First-principles data

Calculations on a Zn atom (bonded to 3 O; 3.33 Å from the defect) at an O vacancy (charge 0; the missing O was bonded to 3 In; nearest metals In at 1.9 Å, In at 2.0 Å, In at 3.0 Å, Zn at 3.3 Å and In at 3.6 Å) in low-density amorphous InGaZnO4 (4.75 g/cm³) with LAK on r²SCAN geometries (remark: such values missed their lab check; a learned potential made the glass) yield a quadrupole coupling C_Q of ⁶⁷Zn of 55.0 MHz.